At the r2SCAN meta-GGA level, Pb₃Cl₅Br [No. 36] (at 4.5 GPa) (remark: doubtful) shows a directional harmonic mean hole mass ⟨1/mh*⟩⁻¹ of 3.836 m_e. At the DFT (PBE) level, Ba₂PbTiO₆ [No. 225] (remark: doubtful) shows a directional harmonic mean hole mass ⟨1/mh*⟩⁻¹ of 1.227 m_e. At the revPBE level, cubic PbZrO₃ (remark: doubtful) shows a directional harmonic mean hole mass ⟨1/mh*⟩⁻¹ of 1.673 m_e. According to r²SCAN+rVV10, Mo2STe3 [Imm2] (-0.5% biaxial strain in the (010) plane) (remark: doubtful) has a directional harmonic mean hole mass ⟨1/mh*⟩⁻¹ of 1.544 m_e. According to DFT (PBEsol), InGaAlP₃ [No. 44] has a directional harmonic mean hole mass ⟨1/mh*⟩⁻¹ of 0.232 m_e, a modulus of rigidity (Hill average) of 41.95 GPa and a Young's modulus E in the Hill approximation of 106.9 GPa. At the DFT-LDA level, SrAl₂ZrO₆ [No. 121] (at 10 GPa) shows a directional harmonic mean hole mass ⟨1/mh*⟩⁻¹ of 0.957 m_e. At the DFT (PBE) level, B₂NP [No. 156] shows a directional harmonic mean hole mass ⟨1/mh*⟩⁻¹ of 0.325 m_e, a modulus of rigidity (Hill average) of 185.3 GPa, a Young's modulus E in the Hill approximation of 431.4 GPa, an elastic modulus C11 of 444.1 GPa and an elastic modulus C12 of 94.30 GPa. According to PBE+U, SrPbZrTiO₆ [No. 25] has a directional harmonic mean hole mass ⟨1/mh*⟩⁻¹ of 0.569 m_e. At the DFT (PBE) level, zinc-blende ZnS [F-43m] (+2.4% biaxial strain in the (001) plane) shows a directional harmonic mean hole mass ⟨1/mh*⟩⁻¹ of 0.367 m_e, an E(ε) − E(0) of 6.110 meV/atom and a mean in-plane stress (negative in compression) of 1.967 GPa. In experiments on unstrained ZnS (zincblende, F-43m), the hole mass is 0.59 m_e (300 K). According to rSCAN, BaAu2O4 [I41/a] (remark: doubtful) has a directional harmonic mean hole mass ⟨1/mh*⟩⁻¹ of 1.970 m_e. At the r2SCAN meta-GGA level, YScInN₃ [No. 12] shows a directional harmonic mean hole mass ⟨1/mh*⟩⁻¹ of 0.533 m_e. According to r2SCAN meta-GGA, YNbO₄ [No. 4] (biaxial ε∥ = -1%, (001) plane) has a directional harmonic mean hole mass ⟨1/mh*⟩⁻¹ of 1.727 m_e, an E(ε) − E(0) of 2.771 meV/atom and a mean in-plane stress (negative in compression) of -3.405 GPa. At the GLLB-SC level, WMoS₂Se₂ [No. 156] (biaxial ε∥ = -1%, (0001) plane) shows a directional harmonic mean hole mass ⟨1/mh*⟩⁻¹ of 0.831 m_e. At the rSCAN level, CsAuO [No. 63] (remark: doubtful) shows a directional harmonic mean hole mass ⟨1/mh*⟩⁻¹ of 0.795 m_e. At the r2SCAN meta-GGA level, Al₄InN₅ [No. 166] shows a directional harmonic mean hole mass ⟨1/mh*⟩⁻¹ of 0.829 m_e. According to DFT-LDA, LaAs3O8 [Cm] (at 3 GPa) has a directional harmonic mean hole mass ⟨1/mh*⟩⁻¹ of 1.793 m_e. At the WC level, K₄SnS₄ [No. 215] (remark: doubtful) shows a directional harmonic mean hole mass ⟨1/mh*⟩⁻¹ of 5.878 m_e. At the mBJ level, HfTiSn2O8 [I-42m] shows a directional harmonic mean hole mass ⟨1/mh*⟩⁻¹ of 3.362 m_e. According to DFT (PBE), CdHg₂Zn₅Se₈ [No. 6] has a directional harmonic mean hole mass ⟨1/mh*⟩⁻¹ of 0.203 m_e. According to PBEsol+D3, BaB₂S₄ [No. 9] (biaxial ε∥ = +2.4%, (100) plane) (remark: doubtful) has a directional harmonic mean hole mass ⟨1/mh*⟩⁻¹ of 1.359 m_e. According to PBE+D3(BJ), CaSnO₂ [No. 99] has a directional harmonic mean hole mass ⟨1/mh*⟩⁻¹ of 0.989 m_e. At the DFT-LDA level, Mo₄SeTe₇ [No. 156] (uniaxial strain ∥ [11̄00]: -1%) shows a directional harmonic mean hole mass ⟨1/mh*⟩⁻¹ of 1.303 m_e, an E(ε) − E(0) of 1.008 meV/atom and a σ (uniaxial, tension positive) of -1.345 GPa. According to DFT (PBE), HfZrSi₂O₈ [No. 119] (uniaxial strain ∥ [100]: +1.2%) has a directional harmonic mean hole mass ⟨1/mh*⟩⁻¹ of 2.277 m_e, an E(ε) − E(0) of 1.488 meV/atom and a σ (uniaxial, tension positive) of 3.888 GPa. At the DFT (PBEsol) level, Mg₆ZnO₇ [No. 166] (uniaxial strain ∥ [112̄0]: +1%) shows a directional harmonic mean hole mass ⟨1/mh*⟩⁻¹ of 1.593 m_e, an E(ε) − E(0) of 0.812 meV/atom and a σ (uniaxial, tension positive) of 2.781 GPa. According to DFT (PBE), Te₂MoO₉ [No. 65] (remark: doubtful: the gap is so narrow that the bands may be inverted) has a directional harmonic mean hole mass ⟨1/mh*⟩⁻¹ of 1.624 m_e. At the DFT (PBEsol) level, Tl3AsS3 [R3m] (+2.25% shear strain between [0001] and [11-20]) shows a directional harmonic mean hole mass ⟨1/mh*⟩⁻¹ of 0.376 m_e, an E(ε) − E(0) of 0.288 meV/atom and a shear stress τ of 0.157 GPa. According to PBEsol+SOC, TiSi₂C₃ [No. 186] has a directional harmonic mean hole mass ⟨1/mh*⟩⁻¹ of 0.786 m_e. According to r2SCAN meta-GGA, Sr₂HfZrO₆ [No. 83] (constrained to the Sr₂HfTiO₆ lattice) has a directional harmonic mean hole mass ⟨1/mh*⟩⁻¹ of 1.202 m_e. At the DFT (PBEsol) level, Mg3ZnO4 [C2/m] shows a directional harmonic mean hole mass ⟨1/mh*⟩⁻¹ of 1.196 m_e. At the PBE+D3(BJ) level, PbZnO2 [P4/nmm] (+2% biaxial strain in the (001) plane) (remark: doubtful) shows a directional harmonic mean hole mass ⟨1/mh*⟩⁻¹ of 0.755 m_e. At the r²SCAN+SOC level, HgBe₃S₂Se₂ [No. 25] (biaxial ε∥ = +2%, (010) plane) (remark: doubtful) shows a directional harmonic mean hole mass ⟨1/mh*⟩⁻¹ of 0.689 m_e. At the DFT (PBEsol) level, wurtzite AlN [No. 186] (biaxial ε∥ = -0.8%, (101̄0) plane) shows a directional harmonic mean hole mass ⟨1/mh*⟩⁻¹ of 0.654 m_e, an E(ε) − E(0) of 1.665 meV/atom and a mean in-plane stress (negative in compression) of -3.197 GPa.